DFT results

Calculations on O-vacancy defect near the interface of an amorphous La2O3 film on amorphous SiO2 (distance to interface 1 = 4.4 Å, in a-SiO2, Si coordination number 2, E_F − E_VBM(a-La2O3) = 0, μ from the O2 molecule) with r²SCAN (remark: one site in one model; not checked against measurements) yield an E_f (q = 0) of 5.65 eV. Calculations on fluorine interstitial (F_i) in amorphous Ga-Zn oxide with Ga:Zn = 1:5 (site where it relaxes to a fluoride ion in the -1 charge state, d(F–Ga) = 2.00 Å, d(F–Zn) = 2.04, 2.30 Å, E_F = E_C, μ_F = ½E(F2)) with HISS (remark: a learned potential made the glass; not checked against measurements; one site in one model) yield an E_f (q = -1) of -4.30 eV. With optB88-vdW//rev-vdW-DF2, we obtain for CH3O* on cod-precovered Ru(0001) (1.3 cod/nm²) (1.59 nm² cell, cod: 1,5-cyclooctadiene) (remark: the same calculation in rev-vdW-DF2 missed its lab check on clean surfaces) a formation energy referenced to gas-phase CH4, H2O and H2 of 0.38 eV. With rev-vdW-DF2, we obtain for AlH(CH3) adsorbed on Al-terminated RuAl(100) precovered with 1.9 chd per nm² (1.61 nm² cell, chd: 1,3-cyclohexadiene) (remark: this method missed its lab check on clean surfaces) a formation energy with respect to solid Al and gas-phase CH4 of 0.08 eV. Calculations on an In vacancy near the interface of pseudomorphic In0.5Ga0.5As on InP(001) (2.2 Å into the In0.5Ga0.5As from interface 1, at a site bonded to 4 As, Fermi level at the VBM of In0.5Ga0.5As, against tetragonal In) with HSE (remark: one site in one model; a broken-symmetry spin state; a hybrid's energy for a metal is a doubtful reference; not checked against measurements) yield an E_f (q = -1) of 3.93 eV. Calculations on gallium on the aluminum site near the interface of a-Al2O3 on a-InGaZn4O7 (0.0 Å into the amorphous InGaZn4O7 from interface 2, at a site bonded to 4 O, Fermi level at the VBM of amorphous InGaZn4O7, against α-Ga and fcc Al) with HISS (remark: one site in one model; a hybrid's energy for a metal is a doubtful reference; not checked against measurements) yield an E_f (q = 0) of 3.15 eV. Calculations on interstitial H in amorphous In-Sn oxide (In:Sn = 5:1) (mean over sites, Fermi level at the conduction band minimum, against ½H2) with HSE06 (relaxed in HSE06) (remark: a learned potential made the glass; not checked against measurements; some of its traps are shallow in r2SCAN, and may ionise in a larger cell) yield an E_f (q = -1) of 1.00 eV. Calculations on interstitial O in amorphous In-Ga-Zn-O with an In:Ga:Zn atomic ratio of 3:2:1 (at a site where it rests at charge 0 as a peroxide ion, with O bonded to In at 2.11 Å, In at 2.34 Å, In at 2.56 Å, and O bonded to In at 2.17 Å, In at 2.26 Å, In at 2.31 Å, Fermi level at the conduction band minimum, against ½O2) with HISS (remark: a learned potential made the glass; not checked against measurements, and a related check on crystals missed; a single hole may be bound too weakly; one site in one model; includes a lasting rearrangement of the glass) yield an E_f (q = -1) of 0.08 eV. With HISS, we obtain for Cl_O in amorphous In-Ga-Zn-O (In:Ga:Zn = 5:1:6) (where the host O had bonds of 1.82 Å to Ga and 2.13 and 2.19 Å to In, Fermi level at the bottom of the conduction band, with respect to 1/2 Cl2 and 1/2 O2) (remark: a learned potential made the glass; not checked against measurements; one site in one model; the ion has left its site, so it's more like an interstitial near a neutral vacancy; includes a lasting rearrangement of the glass) an E_f (q = -1) of 3.81 eV. Calculations on an O vacancy near the interface of SiO2 on polar Al0.25Ga0.75N surfaces (3.6 Å into the amorphous SiO2 from interface 1, the metal face, (0001), of Al0.25Ga0.75N against SiO2, at a site bonded to 2 Si, Fermi level at the VBM of Al0.25Ga0.75N, against O2 molecules) with HSE (remark: one site in one model; not checked against measurements) yield an E_f (q = +2) of 0.61 eV, an E_f (q = +1) of 3.13 eV and an E_f (q = 0) of 6.15 eV. Calculations on atomic Al adsorbed on Al/Rh-terminated RhAl(110) precovered with 5.9 Al(CH3) per nm² (1.01 nm² cell) with rev-vdW-DF2 (remark: this method missed its lab check on clean surfaces) yield a formation energy, Al(s) reference of 0.43 eV and a change in adsorbate binding energy from the clean surface (positive = weakened, negative = strengthened) of 1.03 eV. With r2SCAN+rVV10//rev-vdW-DF2, we obtain for CH2 on CH3-covered, Si-terminated CoSi2(111) (CH3 coverage 5.4 nm⁻²) (in-plane cell area 1.12 nm²) (remark: the same calculation in rev-vdW-DF2 missed its lab check on clean surfaces; the surface itself rearranges) a formation energy w.r.t. CH4(g) + H2(g) of 1.00 eV and a change in adsorbate binding energy from the clean surface (positive = weakened, negative = strengthened) of 0.24 eV.